Calculated properties

individual boron adatom on the surface of monolayer 1T-HfS2
functional: r2SCAN+rVV10
nearest-neighbour distance to S at the saddle point for the most facile hop: 1.81 angstrom
adatom height at the transition state of the easiest hop, relative to the clean surface's outermost atom: -0.29 angstrom
q_Bader at the saddle point of the easiest hop: 0.53 e
magnitude of the adatom's Hirshfeld spin moment at the transition state of the lowest-barrier hop: 0.20 μB

individual nickel adatom on the surface of monolayer 1T-PtS2
functional: r2SCAN+rVV10
nearest-neighbour distance to S at the saddle point for the most facile hop: 2.07 angstrom
adatom height at the transition state of the easiest hop, relative to the clean surface's outermost atom: 1.03 angstrom
q_Bader at the saddle point of the easiest hop: 0.46 e
magnitude of the adatom's Hirshfeld spin moment at the transition state of the lowest-barrier hop: 0.00 μB

a single Ge adatom on monolayer 1T-SnS2
functional: r2SCAN+rVV10
remark: may depend on the cell and k-mesh
nearest-neighbor S distance at the lowest-energy site: 2.44 angstrom
height h at the preferred adsorption site, above the top atom of the clean surface: 1.42 angstrom
Bader charge in the most favourable adsorption site: 0.86 e
absolute value of the Hirshfeld-projected spin moment on the adatom, most stable site: 0.10 μB

individual molybdenum adatom on the surface of monolayer 1T-ZrS2
functional: r2SCAN+rVV10
nearest-neighbour distance to S at the saddle point for the most facile hop: 2.30 angstrom
adatom height at the transition state of the easiest hop, relative to the clean surface's outermost atom: 0.57 angstrom
q_Bader at the saddle point of the easiest hop: 0.80 e
magnitude of the adatom's Hirshfeld spin moment at the transition state of the lowest-barrier hop: 1.62 μB